Calculated properties

1T-SnSe2 (space group P-3m1), sheet, 1 layer by HSEsol -> ionization potential (IP) 6.55 eV
Hf2Sn3S7Se3 (space group P3m1), P substituting for S (site 3 of 7), 4.76% P by PBE+D3(BJ) -> lattice parameter a 3.685 Å, unit-cell edge length c 29.01 Å, doped-site bond distance d_avg, averaged over the 3 nearest neighbours 2.568 Å, relative change in volume per atom -1.260 %
InAlPAs (space group No. 160), (11-20) face, 8.1 Å film by DFT-PBE (remark: doubtful: it includes the strain energy of another functional's geometry) -> surface energy γ 0.51 J/m^2
W3S4Se2 (space group No. 8), Cl at the S position (site 1 of 4), 12.5% Cl by optB88-vdW -> computed largest gap near EF 0.837 eV, computed HOMO-LUMO energy gap ΔEHL 0.000 eV
Al2NP (space group No. 156), neutral antisite P on the Al sublattice (3-fold site), 36-atom cell, from the pure elements by MACE-MPA-0 (machine-learned potential) -> formation energy 3.16 eV
LiNbO3 (lithium niobate) (space group No. 15), (001) face, 4.9 Å film by HSEsol -> ionization potential (IP) 7.37 eV
CaGeN2 (space group I-42d), (110) surface, 7.7 Å film by PBE+D3(BJ) -> ionization potential (IP) 4.27 eV
HfTe2 (hafnium ditelluride) (space group No. 164) by PBE+D3(BJ) -> volume 28.6 Å^3/atom